Simulation summary

## L12 AuCu3 in No. 221, Ca_Cu, substituted fraction x = 1/24
r²SCAN+SOC results
density of states within about 0.4 eV of the Fermi energy: 0.296 states/eV per atom

## NiCu5In2 in No. 123, neutral V_In (next to 12 Cu), periodic cell with 32 atoms
HSEsol results
density of states within about 0.4 eV of the Fermi energy: 0.288 states/eV per atom

## Pt3Au in Cmmm, Zn substituting for Au, 1 in 8
r²SCAN results
density of states within about 0.4 eV of the Fermi energy: 1.020 states/eV per atom

## Zr4GaC3 in No. 194, neutral Ga_Zr (6-fold site), periodic cell with 48 atoms
PBEsol results
density of states within about 0.4 eV of the Fermi energy: 0.262 states/eV per atom